Calculated properties

Sb2AlP2As in P-3m1 by TM => electronic density of states near the Fermi level (within about 0.2 eV) 0.369 states/eV per atom